r2SCAN run on Nb5Mo4Co (space group P4/mmm, #123), (110)-oriented surface, 9.0-Å-thick slab finished: mean nearest-neighbour distance = 2.672 Å, vertical distance between the film's topmost and bottommost nuclei = 6.749 Å, minimum distance between any two atoms = 2.506 Å
r2SCAN run on PtPd3Au2 (space group P4/mmm, #123), (101)-oriented surface, 13.6-Å-thick slab finished: specific surface energy = 1.55 J m-2
PBEsol run on Na2CdSiS4 (space group I-42m, #121) finished: average volume per atom = 20.3 Å3/atom
HSE06 run on HfZrAuAg (space group P4mm), (110) surface, 12.2 Å film finished: work function = 4.32 eV
PBEsol run on Ba3SrRh4Co4Sn8 (space group I4mm) finished: calculated band gap E_g = 0.00 eV
r²SCAN+D3(BJ) run on Mg2SnSiN4 (space group P2221, #17), neutral Sn vacancy (V(Sn)), 32-atom simulation cell, with respect to the elemental phases (remark: doubtful: it includes the strain energy of another functional's geometry) finished: formation energy = 7.56 eV
PBEsol run on stannite CZGSe, Pd-on-Cu substitution (Pd(Cu)), 1 in every 8 substituted finished: substitution energy E_sub = 0.60 eV
PET-OMAD-S (machine-learned potential) run on Au4Ag3Bi (space group Pmma, #51), Li-on-Au substitution (Li(Au)) (site 1 of 2), 1 in every 16 substituted finished: substitution energy E_sub = -0.86 eV
r2SCAN run on ScPtPd2 (space group P4/mmm, #123), neutral Pd-on-Sc antisite defect (Pd(Sc)), cell size N_atoms = 32 finished: density of states N(E) averaged over approximately E_F ± 0.4 eV = 0.761 states/eV per atom
HSEsol run on ZrGe2O6 (space group C2/c, #15), Sc-on-Zr substitution (Sc(Zr)), 1 in every 4 substituted (remark: doubtful: the cell may not be fully relaxed) finished: calculated largest spacing between adjacent energy levels near the Fermi level = 5.079 eV, calculated electronic gap between occupied and empty levels = 0.575 eV, max. atomic spin moment m_s = 0.363 μB
MS2 run on BaMgAuGa2 (space group Imm2, #44), (100)-oriented surface, 11.1-Å-thick slab finished: work function = 3.45 eV
rigid-ion Morse (force field) run on Zn2SnGeO6 (space group R3, #146) finished: compression modulus = 210 GPa
optB88-vdW run on CoNi3Cu4 (space group P-4m2, #115), neutral Co-on-Ni antisite defect (Co(Ni)) (next to 8 Cu and 4 Ni), 32-atom simulation cell, with respect to the elemental phases (remark: doubtful: it includes the strain energy of another functional's geometry) finished: formation energy = 0.35 eV
r²SCAN+D3(BJ) run on AlCl3 (space group R-3) finished: calculated largest spacing between adjacent energy levels near the Fermi level = 6.073 eV, calculated electronic gap between occupied and empty levels = 6.073 eV
BEEF-vdW run on Co2PtTe4 (space group I41/amd, #141) finished: density of states N(E) averaged over approximately E_F ± 0.4 eV = 0.448 states/eV per atom
PBEsol run on LiLuS2 (space group I41/amd, #141), (001)-oriented surface, 8.1-Å-thick slab finished: calculated minimum direct band gap = 1.985 eV
MS-B86bl run on Cd4ZnSeTe4 (space group I-4m2, #119), neutral Te-on-Cd antisite defect (Te(Cd)) (next to 2 Se and 2 Te), cell size N_atoms = 30 finished: total magnetization of the cell = 2 μB, max. atomic spin moment m_s = 0.577 μB
PBEsol run on MgHfRhGa (space group F-43m, #216), neutral H interstitial (H(i)), cell size N_atoms = 32 finished: density of states N(E) averaged over approximately E_F ± 0.4 eV = 0.415 states/eV per atom
r2SCAN run on VNbO4 (space group Cmm2) (remark: doubtful: it includes the strain energy of another functional's geometry) finished: formation enthalpy = -2.81 eV atom⁻¹
PBEsol+DMFT run on Co4Ga3Ge (space group P4/mmm, #123), (110)-oriented surface, 6.0-Å-thick slab finished: max. long-lived d moment (PM state) = 0.352 μB, highest instantaneous on-site magnetic moment of the d electrons = 1.439 μB, mass enhancement m*/m = 1.605
HSE06 run on ordered Mg0.8Cd0.2Te (space group R3m, #160), (11-20)-oriented surface, 4.6-Å-thick slab finished: specific surface energy = 0.27 J m-2
r2SCAN run on ScMoB2 (space group Amm2), neutral Sc-on-Mo antisite, 28-atom cell finished: average nearest-neighbor outward relaxation at the defect site = 0.039 Å, maximum host-atom displacement Δr_max = 0.046 Å
PBEsol run on Pd5Ag (space group Cmmm, #65), (010)-oriented surface, 17.6-Å-thick slab (remark: doubtful) finished: density of states N(E) averaged over approximately E_F ± 0.2 eV = 1.484 states/eV per atom
HSE06 run on Rb2MgFeH6 (space group P-3m1, #164), (11-20)-oriented surface, 6.0-Å-thick slab finished: vertical distance between the film's topmost and bottommost nuclei = 4.631 Å, minimum distance between any two atoms = 1.623 Å